{"compound": "NiSi2", "space_group": "Fm-3m", "system": "+3% strain along [001], no Poisson relaxation", "method": "GFN1-xTB (tight binding)", "remark": "without LO-TO splitting", "highest zone-center phonon frequency [cm-1]": 171}